PBEsol run on indium nitride (InN), Hf_In center, charge +1 (remark: the host's gap nearly or wholly closes in this functional) finished: on-site IFC of Hf (softest axis) = 23.9 eV/Å², on-site force constant of Hf along the intermediate principal axis = 25.7 eV/Å², on-site force constant of Hf along the stiffest direction = 25.7 eV/Å²
PBEsol on r2SCAN geometries run on tungsten carbide (WC) in P6̄m2, interstitial In (Inᵢ) diffusion (remark: not checked against measurements) finished: barrier to migration parallel to the (001) plane = 1.71 eV, dissolution energy of In at the rate-limiting saddle point (reference: bulk indium) = 15.85 eV, relative energy of the true interstitial configuration, referenced to the most stable configuration with the atom on a host site = 1.58 eV, interstitial migration energy E_m along a path that never takes a substitutional site = 3.25 eV